First-principles data

When LiBO2 (space group P21/c) is calculated with DFT (r2SCAN), the calculated gap's slope with the logarithm of the volume is -8.64 eV, the gap's slope with pressure is 251.7 meV per GPa and the calculated least direct gap's slope with the logarithm of the volume is -8.64 eV.

We ran DFT (r2SCAN) on elpasolite Cs2NaScF6 (space group Fm-3m) and found that its calculated gap's slope with the logarithm of the volume is -0.63 eV, its gap's slope with pressure is 15.3 meV per GPa and its calculated least direct gap's slope with the logarithm of the volume is -0.95 eV.

When Na2BF3(BF4)2 (space group P1, #1) is calculated with DFT (r2SCAN), the calculated gap's slope with the logarithm of the volume is -2.39 eV, the gap's slope with pressure is 152.7 meV per GPa and the calculated least direct gap's slope with the logarithm of the volume is -2.19 eV.

When InAlP2 (space group I-42d) is calculated with r2SCAN+rVV10, the calculated gap's slope with the logarithm of the volume is 1.49 eV, the gap's slope with pressure is -18.4 meV per GPa and the calculated least direct gap's slope with the logarithm of the volume is 1.49 eV.

When Th2VS5 (space group C2/c, #15) is calculated with DFT (r2SCAN), the calculated gap's slope with the logarithm of the volume is 2.75 eV, the gap's slope with pressure is -30.6 meV per GPa, the calculated least direct gap's slope with the logarithm of the volume is 2.75 eV and the growth of the moments for 1% more volume is 0.25 %.

When ScPtP (space group F-43m, #216) is calculated with r2SCAN+rVV10, the calculated gap's slope with the logarithm of the volume is -7.69 eV, the gap's slope with pressure is 53.8 meV per GPa and the calculated least direct gap's slope with the logarithm of the volume is -7.69 eV.

When RbBi2F7 (space group Cmm2, #35) is calculated with DFT (r2SCAN), the calculated gap's slope with the logarithm of the volume is 3.86 eV, the gap's slope with pressure is -129.2 meV per GPa and the calculated least direct gap's slope with the logarithm of the volume is -1.94 eV.

We ran r2SCAN+rVV10 on BaPb(CO3)2 (space group Pm, #6) and found that its calculated gap's slope with the logarithm of the volume is -1.38 eV, its gap's slope with pressure is 34.4 meV per GPa and its calculated least direct gap's slope with the logarithm of the volume is -2.17 eV.